DFT results

N12 predicts that Au₂Al [C2/m] has an electronic density of states near the Fermi level (within about 0.2 eV) of 0.259 states/eV per atom.
GGA-PBEsol predicts that Al3Ga2Sb2As3 [Cm] has an isotropic aggregate VP of 4.928 km s⁻¹, a polycrystalline transverse sound velocity of 2.803 km s⁻¹, a θD from elastic constants of 317.1 K and a harmonic mean of the directional hole effective masses of 0.153 m_0.